Computed values

## pristine β-Si3N4(10-10), surface N atom (bonded to 3 Si; 2.0 Å below the adsorbate-free surface's top heavy atom; N-Si 1.74 to 1.78 Å; one of 2 alike) beside reacted InMe3 (split into CH3In (on N) and 2 × CH3 (on Si)), coverage 0.76 per nm²
r2SCAN on r2SCAN+rVV10 geometries results
remark: other products may be lower
ground-state Bader charge of N: -2.31 e
QTAIM charge of N in the presence of the core hole, including the hole's charge: -1.74 e

## gallium mononitride (GaN), B dopant on a Ga site next to Be in an interstitial position, charge 0
DFT-r2SCAN results
QTAIM charge of a single N atom 1.2 Å away from the defect centre: -2.08 e
average Bader charge of 3 N atoms 2.0 Å from the defect center: -1.82 e
average Bader charge of 2 Ga atoms 2.8 Å from the defect center: 1.61 e
QTAIM charge of a single Ga atom 3.0 Å away from the defect centre: 0.53 e
average Bader charge of 2 Ga atoms 3.1 Å from the defect center: 1.61 e
average Bader charge of 4 Ga atoms 3.3 Å from the defect center: 1.60 e

## wurtzite AlN (P63mc), Zn on Al's site next to a vacancy of N, charge +2, atom: N with 3 Al at 1.85 to 1.88 Å and 1 Zn at 1.93 Å, 1.9 Å from the defect
DFT-r2SCAN results
ground-state Bader charge of N: -2.19 e
shift in the QTAIM atomic charge of N from its value in the defect-free crystal: 0.22 e

## uncovered, distorted (100) face of TaN in its cubic phase, N atom (bonded to 2 C and Zr) of intact adsorbed Zr(NEtMe)4, coverage 0.65 per nm²
r2SCAN on r2SCAN+rVV10 geometries results
remark: the thin slab distorts; the surface is metastable, as it has a lower form
ground-state Bader charge of N: -1.30 e